Calculated properties

r²SCAN+rVV10 gives TlYIn₂Br₆ (R3, rhombohedral) a B/G ratio of 3.44, a longitudinal sound velocity vL of 1.89 km/s, a transverse acoustic velocity of 0.86 km/s, a vm of 0.97 km/s, a Debye temperature (ΘD) of 89 K and an amorphous limit of the lattice thermal conductivity of 0.19 W/(m·K).
r2SCAN gives the 193Ir Mössbauer spectrum of MoIr3 (Pmmn) an average isomer shift relative to Ir metal of 0.50 mm/s.
r2SCAN gives Yb₂Zr₄O₁₁ (Cm, monoclinic) a volume per atom of 12.0 Å3/atom.
r2SCAN predicts that Rb₃Tb₂YO₆ (C2/m, monoclinic) has a volume per atom of 17.2 Å3/atom.
r2SCAN gives SrAg₂SiSe₂S₂ (C2, monoclinic) a mean atoms-in-molecules (AIM) charge on Ag of 0.35 e, a mean atoms-in-molecules (AIM) charge on Sr of 1.59 e, a mean atoms-in-molecules (AIM) charge on Si of 2.47 e, a mean atoms-in-molecules (AIM) charge on Se of -1.12 e and a mean atoms-in-molecules (AIM) charge on S of -1.26 e.
r2SCAN predicts that Th2ScAl3 (P63/mmc) has an electronic density of states at the Fermi level N(EF) of 0.44 per eV per atom.
r2SCAN gives BaYCu₁₀ (Pmmm, orthorhombic) an average QTAIM atomic volume of Ba of 23.5 Å3, an average QTAIM atomic volume of Y of 15.2 Å3 and an average QTAIM atomic volume of Cu of 14.8 Å3.
r2SCAN gives Pr2(I2O6)(IO3)4 (P21/c) a volume per atom of 15.7 Å3/atom.